{"compound": "decomposition of surface-bound CH₃OH to surface-bound CH₂OH and hydrogen adatom on Rh(211)", "method": "rev-vdW-DF2", "remark": "this method missed its lab check", "activation energy from the adsorbed reactant [eV]": 0.46, "E_TS relative to the gas-phase reactant [eV]": -0.36}